At the PBEsol level, Cs2PbO2 (P-1) (remark: doubtful) shows a hole effective mass (harmonic mean over directions) of 2.184 m₀.

According to MVS, silicon carbide (P3m1) (+0.75% shear strain between [11-20] and [0001]) has a hole effective mass (harmonic mean over directions) of 0.622 m₀ and a median energy of optical transitions of 8.402 eV. Experiment gives unstrained SiC (6H, P63mc) a hole mass of 1 m_e.

At the PBEsol level, RbTiPO5 (Pna21) (at 10 GPa) shows a hole effective mass (harmonic mean over directions) of 1.686 m₀.

According to PBEsol, Ba2CoZnO2S2 (P3m1) (+1.2% biaxial strain in the (0001) plane) (remark: doubtful: the gap is so narrow that the bands may be inverted) has a hole effective mass (harmonic mean over directions) of 1.225 m₀.

At the rVV10 level, C6H2F2N2O (P212121) (remark: doubtful) shows a hole effective mass (harmonic mean over directions) of 7.857 m₀.

At the rMS-RPBEl level, SeO2 (C2/c) shows a hole effective mass (harmonic mean over directions) of 1.643 m₀.

According to LDA, CIAs (Pmmn) (remark: doubtful) has a hole effective mass (harmonic mean over directions) of 1.710 m₀.

According to PBEsol+D3(BJ), β-acetonitrile (MeCN) (at 1 GPa) has a hole effective mass (harmonic mean over directions) of 1.403 m₀.

According to PBEsol, Ag2SiS3 (P21/c) (+3% biaxial strain in the (001) plane, other dimensions held) has a hole effective mass (harmonic mean over directions) of 1.232 m₀, a ΔE vs. the undeformed cell of 7.450 meV atom⁻¹ and a direction-averaged in-plane stress σ_ip (positive for tension) of 1.113 GPa.

At the PBEsol level, Cd5Pb3S7Te (Cm) shows a hole effective mass (harmonic mean over directions) of 1.049 m₀ and a median energy of optical transitions of 4.228 eV.

At the mBEEF level, K2SrCd2Te4 (C2/m) (remark: doubtful) shows a hole effective mass (harmonic mean over directions) of 0.763 m₀.

According to r²SCAN+D3(BJ)-ATM, Mg4Te2I3Br (Cm) has a hole effective mass (harmonic mean over directions) of 0.500 m₀.

At the optB88-vdW level, ZrPtS4 (P2/m) (+1% uniaxial strain along [001], other dimensions held) (remark: doubtful) shows a hole effective mass (harmonic mean over directions) of 0.992 m₀.

At the TASK level, tetragonal SZO (I4/mcm) (at 3 GPa) (remark: doubtful) shows a hole effective mass (harmonic mean over directions) of 2.763 m₀.

According to rev-vdW-DF2, HfZr2S3Se3 (R3) (-1.5% uniaxial strain along [11-20], other dimensions held) has a hole effective mass (harmonic mean over directions) of 0.277 m₀, a ΔE vs. the undeformed cell of 2.221 meV atom⁻¹ and a uniaxial normal stress (compression negative) of -1.916 GPa.

At the PBEsol level, ordered PbS0.25Se0.5Te0.25 (P-4m2) shows a hole effective mass (harmonic mean over directions) of 0.486 m₀.

According to rev-vdW-DF2, selenium (C2221) has a hole effective mass (harmonic mean over directions) of 0.769 m₀. Experimentally, Se (trigonal, P3121) has a hole mass of 1.4 m_e (density-of-states).

According to PBEsol, BAl3P2As2 (Cmm2) has a hole effective mass (harmonic mean over directions) of 0.344 m₀, a Hill shear modulus of 52.81 GPa, a VRH Young's modulus of 132.8 GPa, a ν_H of 0.258 and a Vickers hardness (empirical model) of 7.974 GPa.

According to LDA, SrH2F4 (Fddd) has a hole effective mass (harmonic mean over directions) of 4.633 m₀.

At the mBJ level, PbFCl-type lanthanum fluorosulfide (+1% biaxial strain in the (001) plane, other dimensions held) shows a hole effective mass (harmonic mean over directions) of 1.343 m₀.

At the r²SCAN+rVV10 level, Sc2Si4O11 (P-1) (at 1.5 GPa) (remark: doubtful) shows a hole effective mass (harmonic mean over directions) of 5.580 m₀.

According to PBEsol, Na2SiSe3 (P21/c) has a hole effective mass (harmonic mean over directions) of 1.783 m₀.

At the r²SCAN level, ordered Ga0.75Al0.25N (P3m1) (+1.6% uniaxial strain along [0001], other dimensions held) shows a hole effective mass (harmonic mean over directions) of 0.622 m₀, a ΔE vs. the undeformed cell of 3.457 meV atom⁻¹ and a uniaxial normal stress (compression negative) of 6.392 GPa.

According to r²SCAN, orthorhombic tungsten(VI) oxide (Pbcn) (-3% biaxial strain in the (001) plane) has a hole effective mass (harmonic mean over directions) of 1.879 m₀, a ΔE vs. the undeformed cell of 5.238 meV atom⁻¹ and a direction-averaged in-plane stress σ_ip (positive for tension) of -2.645 GPa.